CaSnF6 (space group P312), at 16 GPa; PBEsol; lowest optical phonon at the zone centre (negative if imaginary) -37.24 cm⁻¹; mean electronic relative permittivity 2.382; long-wavelength refractive index (mean over directions) 1.544; birefringence (extraordinary less ordinary index) 0.022
Y2ZnAl6 (space group C2/m); optPBE-vdW; density of states within about 0.2 eV of the Fermi level 0.308 states/eV per atom
shirokshinite (KNaMg2Si4O10F2), -4.5% uniaxial strain along [100]; HSE06; calculated band gap 7.26 eV
tetragonal La2InGa (space group P4/mmm, #123); r2SCAN; density of states within about 0.2 eV of the Fermi level 0.507 states/eV per atom; mean Fermi velocity 3.964 10⁵ m/s; Drude plasma energy (mean over directions) 3.345 eV; Drude plasma energy (in the basal plane) 3.374 eV; Drude plasma energy (along c) 3.288 eV; resistivity times mean free path, ρλ (mean over directions) 25.79 10⁻¹⁶ Ω m²
orthorhombic Ca2Pd2Mg (space group Immm, #71); r2SCAN; volume 22.6 Å³/atom
hexagonal KHIBr (space group P6_3mc, #186); PBEsol (remark: doubtful); hole mass (harmonic mean over directions) 2.245 m_e
rhombohedral ScGeSbS4 (space group R3m, #160); r²SCAN+rVV10; density 3.878 g/cm³; mean distance to the nearest neighbour 2.556 Å; lattice constant a 3.739 Å; lattice constant c 39.01 Å; mean distance from the S site to its first shell of neighbours 2.646 Å
Sr2GaAl (space group R3m); r²SCAN-L; density of states within about 0.2 eV of the Fermi level 0.511 states/eV per atom